Calculated properties

When the rubidium–mercury neutral-atom pair in isolation (lowest electronic state found) is calculated with scalar-relativistic r²SCAN, the energy of the next electron configuration found above the lowest (0.8 Å apart) is 0.20 eV, the energy of the next electron configuration found above the lowest (0.9 Å apart) is 0.79 eV, the energy of the next electron configuration found above the lowest (1 Å apart) is 0.93 eV, the energy of the next electron configuration found above the lowest (1.4 Å apart) is 0.96 eV, the energy of the next electron configuration found above the lowest (1.5 Å apart) is 0.84 eV and the energy of the next electron configuration found above the lowest (1.6 Å apart) is 0.70 eV.
We ran scalar-relativistic r²SCAN on an isolated pair of neutral Ne and Ti atoms (lowest electronic state found) and found that its energy of the next electron configuration found above the lowest (2.4 Å apart) is 0.12 eV, its energy of the next electron configuration found above the lowest (2.6 Å apart) is 0.08 eV and its energy of the next electron configuration found above the lowest (2.8 Å apart) is 0.06 eV.
We ran scalar-relativistic r²SCAN on the calcium–cobalt neutral-atom pair in isolation (lowest electronic state found) and found that its energy of the next electron configuration found above the lowest (1.8 Å apart) is 0.61 eV and its energy of the next electron configuration found above the lowest (2 Å apart) is 0.87 eV.
We ran scalar-relativistic r²SCAN on the neon–tungsten neutral-atom pair in isolation (lowest electronic state found) and found that its energy of the next electron configuration found above the lowest (0.3 Å apart) is 0.24 eV, its energy of the next electron configuration found above the lowest (0.35 Å apart) is 0.34 eV, its energy of the next electron configuration found above the lowest (0.4 Å apart) is 0.36 eV, its energy of the next electron configuration found above the lowest (0.45 Å apart) is 0.45 eV, its energy of the next electron configuration found above the lowest (0.5 Å apart) is 0.66 eV and its energy of the next electron configuration found above the lowest (0.6 Å apart) is 0.68 eV.
We ran scalar-relativistic r²SCAN on an isolated pair of neutral F and Y atoms (lowest electronic state found) and found that its energy of the next electron configuration found above the lowest (1.2 Å apart) is 0.35 eV, its energy of the next electron configuration found above the lowest (1.3 Å apart) is 0.51 eV, its energy of the next electron configuration found above the lowest (1.4 Å apart) is 0.57 eV, its energy of the next electron configuration found above the lowest (1.5 Å apart) is 0.55 eV and its energy of the next electron configuration found above the lowest (1.6 Å apart) is 0.49 eV.
We ran scalar-relativistic r²SCAN on an isolated pair of neutral Ge and Pd atoms (lowest electronic state found) and found that its energy of the next electron configuration found above the lowest (1.8 Å apart) is 0.54 eV and its energy of the next electron configuration found above the lowest (2 Å apart) is 0.50 eV.
When the zinc–xenon neutral-atom pair in isolation (lowest electronic state found) is calculated with scalar-relativistic r²SCAN, the energy of the next electron configuration found above the lowest (0.9 Å apart) is 0.81 eV.
We ran scalar-relativistic r²SCAN on the osmium–gold neutral-atom pair in isolation (lowest electronic state found) and found that its energy of the next electron configuration found above the lowest (1.1 Å apart) is 0.89 eV, its energy of the next electron configuration found above the lowest (1.2 Å apart) is 0.28 eV, its energy of the next electron configuration found above the lowest (1.3 Å apart) is 0.16 eV, its energy of the next electron configuration found above the lowest (1.4 Å apart) is 0.16 eV, its energy of the next electron configuration found above the lowest (1.5 Å apart) is 0.08 eV and its energy of the next electron configuration found above the lowest (1.6 Å apart) is 0.28 eV.